Compound; System; Theory; Remark; Core-level Mo 3d5/2 binding energy (from the Fermi level, calibrated to one measured line) [eV]; Core-level Mo 3d5/2 binding-energy shift (relative to the substrate's own line) [eV]
Mo(110), with half a layer of O in threefold hollows (2×1); "surface Mo atom (bonded to O and 10 Mo, and to C of the adsorbate; 1.2 Å below the adsorbate-free surface's top heavy atom) beside intact adsorbed 3-hexyne, coverage 0.89 per nm²"; PBEsol ΔSCF on r²SCAN+rVV10 geometries; "its lab check passed, but had no case like this; a bond of the surface opens"; 227.91; 0.01